crystal & system & method & highest harmonic normal-mode frequency of the guest with all host atoms fixed [cm-1] & 2nd largest harmonic wavenumber from the guest-only partial Hessian (sheet frozen) [cm-1] & 3rd highest harmonic normal-mode frequency of the guest with all host atoms frozen [cm-1] & guest harmonic frequency ω (4th highest mode, fixed sheet) [cm-1] & guest harmonic frequency ω (5th highest mode, fixed sheet) [cm-1] \\
\hline
one HF molecule on free-standing monolayer h-BN with a six-atom hole (one ring) whose 6 rim atoms each carry one H & at the transition state for passing through & r2SCAN+rVV10 & 3309 & 761 & 566 & 270 & 210 \\